compound & case & method & remark & minimum adsorbate–surface Ni–Al distance [angstrom] & minimum Ni(ads)-Ni(surf) bond distance [angstrom] & minimum adsorbate–surface Cl–Ni distance [angstrom] & intramolecular Ni–Cl bond length of the adsorbed species [angstrom] \\
\hline
NiCl* on Al/Ni-terminated NiAl(110) precovered with 7.5 CH3/nm² & 0.94 nm² of surface per periodic cell & rev-vdW-DF2 & the layer rearranges into a lower form than its reference; an adsorbed state may be short-lived & 2.40 & 2.43 & 2.46 & 2.14 \\